First-principles data

Task: estimate the LDA result for HoFe2Ge2 (space group I4/mmm) (compare: elements) (remark: 4f moments left out).
Answer: largest moment on an atom in LDA 0.00 μB